We ran PBEsol on HSE06 geometries on Zn_Sn–N_O in cassiterite (O2Sn) (charge +2, spin 1/2, about C1 symmetry, nucleus: N with 2 O at 1.35 to 1.36 Å and 1 Zn at 2.17 Å, part of the defect and with the most spin) and found that its isotropic hyperfine parameter A_iso of ¹⁴N is 22.6 MHz, its ¹⁴N dipolar HFCC A_dip (A∥ = A_iso + 2A_dip) is 33.5 MHz, its quadrupolar coupling constant CQ for nitrogen-14 is 4.89 MHz and its ∫(ρ↑ − ρ↓) dV over the atom's Voronoi cell is 0.544 electrons.

We ran HSE06 on a Si vacancy near the interface of Si4O5N2 on Si(001) (0.6 Å into the Si from interface 2, at a site bonded to 2 O + 2 Si) (remark: one site in one model; a metastable level; a nearby site is lower; a lower state of another sort isn't counted; the defect moves or rebonds away from this site; includes a wider rearrangement of the stack; its rebonding leaves an atom further out short of a bond; this method missed its lab check) and found that its 0/-1 trap level above the silicon valence band edge is 1.10 eV, its EC − Et (0/-1, Si) is 0.02 eV, its (0/-1) charge transition level above the a-Si4O5N2 VBM is 3.31 eV, its (0/-1) charge transition level below the CBM of amorphous Si4O5N2 is 2.69 eV, its -1/-2 trap level above the silicon valence band edge is 0.99 eV and its EC − Et (-1/-2, Si) is 0.13 eV.

When the reaction CuCl* → Cu* + Cl* on Al/Cu-terminated θ-CuAl2(101) is calculated with r2SCAN+rVV10//rev-vdW-DF2 (remark: this method puts whole depositions too far uphill), the ΔE of reaction with adsorbates at infinite separation is -0.19 eV.

We ran LAK on r2SCAN geometries on an O atom (bonded to 2 In and 2 Ga; 3.75 Å from the defect) at two interstitial H from a split H2 (charge 0; as one H on metal and a hydroxyl; the metals nearest to either H are In at 1.9 Å, In at 2.4 Å, Ga at 2.4 Å, In at 2.5 Å and In at 2.9 Å) in amorphous indium-gallium oxide (3:1 In:Ga) (remark: such values missed their lab check; a learned potential made the glass) and found that its NQCC C_Q for ¹⁷O is -2.11 MHz.

When the reaction 1/2 H2(g) → H(surface) on initially clean β-Si3N4(10-10) with 4.5 H/nm² adsorbed (cell area 1.32 nm²) is calculated with r2SCAN+rVV10 (remark: not checked against measurements; a rebuilt layer, which a real surface needn't reach), the average ΔE of reaction over the coverage range from zero to the present coverage is -1.69 eV and the mean energy of reaction for raising the coverage from 3.0 per nm² to this value is -1.72 eV.

When initially bare 4H-SiC(11-20), after adsorbing 3.7 HCl per nm² (1.07 nm² cell) is calculated with r2SCAN+rVV10 (remark: from a provisional projection), the mean ICOHP of the intact Si–C back bonds before modification, for surface Si bonded to 1 Cl of the added atoms is -8.46 eV and the avg. ICOHP (Si–C back bonds, intact), after modification, surface Si bound to 1 added Cl is -7.39 eV.

We ran HISS on an O vacancy near the interface of amorphous HfO2 on amorphous SiO2 (model 2) (1.2 Å into the amorphous SiO2 from interface 1, total charge 0, reaction: Si-Si + HF → Si-F + H-Si) (remark: one path at one site in one model; an end point may not be fully relaxed; may include a change elsewhere in the stack; the products have a lower arrangement; not checked against measurements) and found that its ΔEFS vs. neutral site + HF(g) is -0.65 eV.

When InAlP2 (P-4m2) with 1.56% of the P sites occupied by O (3.4×10²⁰ cm⁻³) (chemically ordered alloy, periodic neutral impurities, r2SCAN lattice of the undoped host, spin-orbit coupling neglected) is calculated with TASK on r2SCAN geometries (remark: not checked against measurements), the net magnetic moment per dopant is 1 μB, the spin magnetic moment at the O site is 0.07 μB and the contribution of O's neighbours to the magnetic moment is 0.19 μB.

When a Hf atom (in C8H23HfN4; bonded to 4 N, and to C of the surface) of reacted Hf(NMe2)4 (split into C8H23HfN4 (on C) and H (on C)) on bare diamond(100), with symmetric dimers (2×1) (coverage 0.99 per nm²) is calculated with r2SCAN on r2SCAN+rVV10 geometries (remark: other products may be lower), the Q_Bader of Hf (ground state) is 2.32 e, the QTAIM charge of Hf in the presence of the core hole, including the hole's charge is 2.27 e and the Bader electrons gained by the adsorbate upon core-hole creation (overestimates the charge transfer) is 0.36.

When Ga-substituted polar orthorhombic Hf0.25Zr0.75O2 with Ga on 12.5% of cation sites and 3.12% of the O sites vacant to compensate it (0 GPa, Zr21Hf7Ga4O62 quasirandom supercell, single configuration) is calculated with r2SCAN+rVV10 (remark: the polar phase is strongly distorted), the average clamped static dielectric constant is 27.9, the κ along the long axis a (static, fixed strain) is 20.4, the ε22(0), electronic plus ionic, at fixed strain is 27.8 and the static relative permittivity εr along the polar c-axis at constant strain is 35.4.

We ran r2SCAN on PBEsol geometries on F randomly substituted for Ir in AlIr in Pm-3m (11.8 defects per 100 lattice sites, i.e. 24% of the Ir sublattice) (remark: the lattice partly rebuilt itself on relaxing; not fully relaxed) and found that its N(EF) is 0.21 states/(eV atom).

When Al(CH3CH(CH2)CH3)2(EtCp) adsorbed on Al/Ru-terminated RuAl(110) is calculated with detailed balance with unit sticking on optB88-vdW//rev-vdW-DF2 (remark: the same calculation in rev-vdW-DF2 missed its lab check on binding energies; an adsorbate's ring lies on the surface, and has nearly left its metal; some starts fell apart, so it may be short-lived), the log10(k_des/s⁻¹) at 200 °C is -15.3, the log10(k_des/s⁻¹) at 300 °C is -8.8 and the log10(k_des/s⁻¹) at 400 °C is -4.3.

When an O atom (of a hydroxyl; neighbours Zn at 1.95 Å (which has 4 O), Zn at 2.00 Å (4 O); H at 0.983 Å; 0.98 Å from the defect) at interstitial H (charge +1; as a hydroxyl; nearest metals Zn at 2.4 Å, Zn at 2.6 Å, Zn at 3.1 Å, Ga at 3.1 Å and Zn at 3.1 Å) in amorphous Ga-Zn oxide (Ga:Zn = 1:5) (1 eV broadening, energy scale calibrated to ZnO's measured peak) is calculated with LAK with a full core hole on r2SCAN geometries (remark: not checked against measurements; a learned potential made the glass), the oxygen K-edge photoabsorption cross section at peak 1 of 2 is 0.99 Mb and the cross section at the 2nd of 2 maxima in the O K-edge NEXAFS is 1.44 Mb.

We ran r2SCAN on r2SCAN+rVV10 geometries on the reaction W-O + HF → W-F + H-O of one molecule with one W-O bond in vitreous WO3 (site selected as typical, W–O distance 1.93 Å, first shell of 6 O for the attacked W and 2 W for the leaving O, W–O–W = 109°) (remark: barely checked against measurements; a learned potential made the glass; its cells are open ones, with large voids; probably about 0.2 eV too low, to judge by coupled cluster on molecules; the search is unsure in glasses with a metal; the attacked bond doesn't fully break) and found that its transition state energy ETS (referenced to the free gas and pristine glass) is 0.51 eV and its activation energy relative to the molecule's lowest-energy state next to the bond is 0.86 eV.

When a metal with a share of the trapped electrons at interstitial H (charge -1; with two electrons trapped on metals) in amorphous In-Ga-Zn oxide (In:Ga:Zn = 1:3:6) is calculated with LAK on r2SCAN geometries (remark: such values missed their lab check; a learned potential made the glass; some sites may ionize in a larger cell; most sites include a lasting rearrangement of the glass; most sites are probably less stable than at charge +1), the mean absolute ⁶⁷Zn quadrupolar coupling constant C_Q over 29 sites where that atom is Zn is 21.1 MHz, the 29-site minimum of the magnitude of C_Q = eQV_zz/h for Zn-67 where the atom in question is Zn is 7.3 MHz, the ⁶⁷Zn NMR quadrupolar coupling magnitude abs(C_Q), highest of 29 Zn sites is 42.1 MHz and the 1σ dispersion in the magnitude of C_Q (e²qQ/h) for ⁶⁷Zn over 29 zinc sites is 7.9 MHz.

We ran RPBE//r2SCAN+rVV10 on the etch step *Hf + *OH + HF(g) + NH3(g) → *Hf-F + H2O(g) + NH3(g) (HF turning OH into H2O, with NH3 as the proton's relay) on amorphous HfO2 (6.7 OH/nm²) (cell area 1.19 nm²) (remark: not checked against measurements; one patch of a glass that a learned potential made; the product is barely a minimum) and found that its E(adsorbed products) − E(separated reactants) is -1.02 eV.